Computed values

crystal  system  theory  remark  net spin moment (charge state +1) [μB]  length of the H atom's shortest bond, to C (charge state +1) [Å]  intrinsic atomic orbital (IAO) charge of the H atom (charge state +1) [e]
interstitial H near SiO2 on the (0001)/(000-1) faces of 4H-SiC, model 3  2.0 Å from interface 2 on the amorphous SiO2 side, C face (000-1) of 4H-SiC, q = +1: 1 C bonds, q = -1: 1 C bonds  HSE06  one site in one model; its depth differs with its charge  0.00  1.113  0.25